Simulation summary

Pt_Al in orthorhombic MgAl2O4 (magnesium aluminum oxide) in Cmcm, orthorhombic (1-in-12 replacement) was studied in DFT (PBEsol), where its total spin magnetic moment of the cell equals 1 μB and its highest spin moment of any atom equals 0.536 μB.